Simulation summary

1. cubic titanium dihydride (space group Fm-3m, cubic), at the lattice parameters of ZrH₂: DFT (PBE) avg. NN distance r_NN 2.082 angstrom, ⟨d⟩ from the Ti site to its 8 NNs 2.082 angstrom
2. monoclinic CCrNTi (space group Cm, monoclinic), shear strain of +1.2% between the [001] and [010] directions: DFT (PBEsol) avg. NN distance r_NN 2.051 angstrom, shortest center-to-vertex distance in the Ti coordination polyhedron 2.083 angstrom, longest center-to-vertex distance in the Ti coordination polyhedron 2.116 angstrom
3. rutile MoO2 (space group P42/mnm), +3.6% uniaxial strain along [001], other dimensions held: DFT (PBE) avg. NN distance r_NN 2.025 angstrom, shortest center-to-vertex distance in the Mo coordination polyhedron 2.025 angstrom, longest center-to-vertex distance in the Mo coordination polyhedron 2.090 angstrom
4. tetragonal cuprous aluminum chloride (space group P-42c, tetragonal), shear strain of +3% between the [001] and [110] directions: DFT (PBEsol) avg. NN distance r_NN 2.180 angstrom, shortest center-to-vertex distance in the Cl coordination polyhedron 2.156 angstrom, longest center-to-vertex distance in the Cl coordination polyhedron 2.298 angstrom
5. monoclinic O₅WZr (space group Pm, monoclinic), (100) in-plane biaxial strain of -4.5%, no out-of-plane cell relaxation: DFT (PBEsol) avg. NN distance r_NN 1.862 angstrom, shortest center-to-vertex distance in the O coordination polyhedron 1.764 angstrom, longest center-to-vertex distance in the O coordination polyhedron 2.145 angstrom
6. SnSSe, sheet: DFT (PBEsol) avg. NN distance r_NN 2.614 angstrom, z_max − z_min of the atomic positions 3.221 angstrom, lattice parameter along the a axis 3.727 angstrom, b 6.443 angstrom, ⟨d⟩ from the Sn site to its 6 NNs 2.640 angstrom
7. CdF2, sheet, +3.2% uniaxial strain along a shortest lattice vector: DFT (PBE) avg. NN distance r_NN 2.252 angstrom, z_max − z_min of the atomic positions 1.958 angstrom, shortest center-to-vertex distance in the F coordination polyhedron 2.252 angstrom, longest center-to-vertex distance in the F coordination polyhedron 2.304 angstrom, lateral strain ε_lat (in-plane) -1.170 %
8. rhombohedral AsFeO₆ReSr (space group R3, rhombohedral), at the lattice parameters of SrAsFeMnO₆: DFT (PBE) avg. NN distance r_NN 1.968 angstrom, ⟨d⟩ from the Re site to its 3 NNs 1.896 angstrom
9. orthorhombic CoMnNi₅Pt (space group Pmmm, orthorhombic), (001) in-plane biaxial strain of -1.5%, no out-of-plane cell relaxation: DFT (PBE) avg. NN distance r_NN 2.494 angstrom, shortest center-to-vertex distance in the Ni coordination polyhedron 2.483 angstrom, longest center-to-vertex distance in the Ni coordination polyhedron 2.606 angstrom
10. monoclinic C₃Ti₅W (space group Cm, monoclinic), shear strain of +1.12% between the [010] and [100] directions: DFT (PBEsol) avg. NN distance r_NN 2.075 angstrom, shortest center-to-vertex distance in the C coordination polyhedron 2.046 angstrom, longest center-to-vertex distance in the C coordination polyhedron 2.129 angstrom
11. Zr3Nb3SnSb (space group R3), +2.25% shear strain between [1-100] and [0001]: DFT (PBEsol) avg. NN distance r_NN 2.758 angstrom, shortest center-to-vertex distance in the Sn coordination polyhedron 2.977 angstrom, longest center-to-vertex distance in the Sn coordination polyhedron 3.080 angstrom
12. orthorhombic perovskite barium titanium oxide, (010) in-plane biaxial strain of +2%, no out-of-plane cell relaxation: DFT (PBEsol) avg. NN distance r_NN 2.075 angstrom, shortest center-to-vertex distance in the O coordination polyhedron 1.848 angstrom, longest center-to-vertex distance in the O coordination polyhedron 2.030 angstrom
13. rutile-type cobalt difluoride, at the lattice parameters of MnF₂: DFT (PBEsol) avg. NN distance r_NN 2.116 angstrom, ⟨d⟩ from the Co site to its 6 NNs 2.117 angstrom
14. wolframite-type scandium orthotantalate (space group P2/c, monoclinic), (001) in-plane biaxial strain of -4.5%, no out-of-plane cell relaxation: DFT (PBEsol) avg. NN distance r_NN 1.915 angstrom, shortest center-to-vertex distance in the Sc coordination polyhedron 2.004 angstrom, longest center-to-vertex distance in the Sc coordination polyhedron 2.086 angstrom
15. BiInSb₄Te₉, free-standing 2D crystal, isotropic in-plane strain of -1.6%: DFT (PBEsol) avg. NN distance r_NN 2.973 angstrom, z_max − z_min of the atomic positions 7.517 angstrom, shortest center-to-vertex distance in the Sb coordination polyhedron 2.905 angstrom, longest center-to-vertex distance in the Sb coordination polyhedron 3.158 angstrom
16. hexagonal Mo₂S₈VW (space group P-6m2, hexagonal), at the lattice parameters of TaWMo₂S₈: PBE+D3(BJ) avg. NN distance r_NN 2.399 angstrom, ⟨d⟩ from the V site to its 6 NNs 2.361 angstrom
17. monoclinic H₂MgO₅Se (space group C2/c, monoclinic), at the lattice parameters of MgH₂SO₅: DFT (PBEsol) avg. NN distance r_NN 1.453 angstrom, ⟨d⟩ from the Se site to its 4 NNs 1.645 angstrom
18. CuCdSe2 (space group R3m), on the lattice of CuZnSe2: DFT (r2SCAN) avg. NN distance r_NN 2.362 angstrom, ⟨d⟩ from the Cd site to its 4 NNs 2.525 angstrom
19. lead(II) selenide, free-standing 2D crystal, at the lattice parameters of SnSe: DFT (PBEsol) avg. NN distance r_NN 2.813 angstrom, z_max − z_min of the atomic positions 2.845 angstrom, ⟨d⟩ from the Pb site to its 5 NNs 2.961 angstrom
20. SrPbZr2O6 (space group P4/mmm), on the lattice of SrPbTi2O6: DFT (r2SCAN) avg. NN distance r_NN 2.121 angstrom, ⟨d⟩ from the Zr site to its 6 NNs 1.964 angstrom
21. rhombohedral La₂O₆PbSn (space group R-3, rhombohedral), at the lattice parameters of La₂PbTiO₆: DFT (PBE) avg. NN distance r_NN 2.163 angstrom, ⟨d⟩ from the Sn site to its 6 NNs 2.070 angstrom
22. rhombohedral ordered Ga₀.₅Al₁.₅S₃ (space group R3, rhombohedral), (0001) in-plane biaxial strain of +1.6%, no out-of-plane cell relaxation: DFT (PBE) avg. NN distance r_NN 2.425 angstrom, shortest center-to-vertex distance in the S coordination polyhedron 2.416 angstrom, longest center-to-vertex distance in the S coordination polyhedron 2.603 angstrom
23. tetragonal CaHf₂O₇Sr₂ (space group I4mm, tetragonal), at the lattice parameters of Sr₂CaTi₂O₇: DFT (PBE) avg. NN distance r_NN 2.092 angstrom, ⟨d⟩ from the Hf site to its 6 NNs 1.990 angstrom
24. trigonal MoN₂Nb (space group P3m1, trigonal), shear strain of +0.75% between the [1-100] and [0001] directions: DFT (r2SCAN) avg. NN distance r_NN 2.175 angstrom, shortest center-to-vertex distance in the Nb coordination polyhedron 2.187 angstrom, longest center-to-vertex distance in the Nb coordination polyhedron 2.283 angstrom
25. Pb4SSeTe2 (space group Pmm2), +1.6% biaxial strain in the (001) plane, other dimensions held: DFT (PBE) avg. NN distance r_NN 3.101 angstrom, shortest center-to-vertex distance in the S coordination polyhedron 2.953 angstrom, longest center-to-vertex distance in the S coordination polyhedron 3.253 angstrom
26. W2MoReS8 (space group P3m1), -2.4% biaxial strain in the (0001) plane, other dimensions held: PBE+D3(BJ) avg. NN distance r_NN 2.392 angstrom, shortest center-to-vertex distance in the Mo coordination polyhedron 2.383 angstrom, longest center-to-vertex distance in the Mo coordination polyhedron 2.384 angstrom
27. tetragonal copper indium oxide (space group P4mm, tetragonal), at the lattice parameters of CuGaO₂: PBE+D3(BJ) avg. NN distance r_NN 2.062 angstrom, ⟨d⟩ from the In site to its 4 NNs 2.307 angstrom
28. trigonal S₄Se₄Sn₃Ti (space group P3m1, trigonal), (0001) in-plane biaxial strain of +1.5%, no out-of-plane cell relaxation: PBE+D3(BJ) avg. NN distance r_NN 2.617 angstrom, shortest center-to-vertex distance in the Se coordination polyhedron 2.634 angstrom, longest center-to-vertex distance in the Se coordination polyhedron 2.706 angstrom
29. ClScTe, free-standing 2D crystal, isotropic in-plane strain of +2%: DFT (PBEsol) avg. NN distance r_NN 2.727 angstrom, z_max − z_min of the atomic positions 3.079 angstrom, shortest center-to-vertex distance in the Te coordination polyhedron 2.808 angstrom, longest center-to-vertex distance in the Te coordination polyhedron 2.808 angstrom
30. rhombohedral CHfN₄W₄ (space group R3m, rhombohedral), at the lattice parameters of Ti₄HfCN₄: DFT (PBEsol) avg. NN distance r_NN 2.123 angstrom, ⟨d⟩ from the W site to its 6 NNs 2.139 angstrom
31. trigonal Al₃AsNP (space group P3m1, trigonal), [0001] axis strained uniaxially by -2.4%: DFT (PBEsol) (remark: doubtful: the k-mesh, or the interpolation on it, may be too coarse) avg. NN distance r_NN 2.139 angstrom, shortest center-to-vertex distance in the P coordination polyhedron 2.287 angstrom, longest center-to-vertex distance in the P coordination polyhedron 2.320 angstrom
32. anatase (titania), (110) in-plane biaxial strain of +1%, no out-of-plane cell relaxation: DFT (PBEsol) avg. NN distance r_NN 1.942 angstrom, shortest center-to-vertex distance in the O coordination polyhedron 1.942 angstrom, longest center-to-vertex distance in the O coordination polyhedron 1.993 angstrom